## α-quartz SiO2 in P3221, Mg on Si's site next to S on O's site, charge +1, spin 1/2, about C1 symmetry
DD-PBE0 on HSE06 geometries results
remark: this charge is never the stable one
net spin on all the Mg atoms: 0.00 electrons
net spin on all the O atoms: 0.28 electrons
net spin on all the S atoms: 0.71 electrons
net spin on all the Si atoms: 0.01 electrons

## O-covered W(110) (0.50 ML, threefold sites, 2×1), C atom (in C2H5Zn; bonded to 2 H, C and Zn) of the adsorbed product of the step ZnEt2 → ZnEt* + Et*, 0.88 nm⁻² coverage
r2SCAN ΔSCF on r2SCAN+rVV10 geometries results
remark: its lab check passed, but had no case like this; the product may have lower forms
core-level C 1s binding energy (from the Fermi level, calibrated to one measured line): 283.14 eV

## ZnO:P (P63mc, [P] = 1.2×10²¹ cm⁻³, 2.78% of Zn sites), neutral-dopant supercell, cell held at the pristine r2SCAN lattice, mirror-only site symmetry, spin-orbit coupling omitted
LAK on r2SCAN geometries results
remark: the same calculation in HSE06 missed its lab check; another form is close in energy, and other methods may prefer it
rise of the absorption edge (undoped host with as many electrons in rigid bands): 1.319 eV
optical effective mass (undoped host with as many electrons in rigid bands): 0.469 m_e
unscreened plasma energy (undoped host with as many electrons in rigid bands): 1.86 eV

## diamond (C), substitutional Be impurity next to a substitutional Al impurity (Be_C–Al_C), most favourable atomic arrangement for each defect charge
r²SCAN results
lowest principal value of the elastic dipole (positive if it expands the crystal) (charge 0): 8.5 eV
middle principal value of the elastic dipole (positive if it expands the crystal) (charge 0): 32.3 eV
highest principal value of the elastic dipole (positive if it expands the crystal) (charge 0): 40.7 eV